Compound & System & Theory & Product-state bond length of the newly formed Si–Si bond [Å] & Si-H bond length of the newly formed bond in the product [Å] \\
\hline
H-covered Si(001)-2×1, strained by −1.5% in its plane & reaction Si2H6(g) + H* → SiH3* + SiH4(g) (exchange with a surface group; the molecule's Si atom gives one of its own H atoms to the leaving group, and takes the surface's) at a surface Si atom, 2.29 nm² cell & r²SCAN+rVV10 & 2.34 & 1.49 \\